First-principles data

crystal & case & functional & result \\
\hline
PbO (lead monoxide) & sheet, +1% uniaxial strain along the shortest lattice vector & PBEsol & mean nearest-neighbour distance 2.313 angstrom; thickness t measured between outermost atomic centres 2.397 angstrom; shortest Pb nearest-neighbour distance 2.313 angstrom; maximum distance from Pb to its first-shell neighbors 2.324 angstrom; in-plane lateral strain -1.016 % \\
WAsBr & sheet, biaxial strain ε_∥ = +2% & r2SCAN & mean nearest-neighbour distance 2.593 angstrom; thickness t measured between outermost atomic centres 3.470 angstrom; shortest W nearest-neighbour distance 2.576 angstrom; maximum distance from W to its first-shell neighbors 2.627 angstrom \\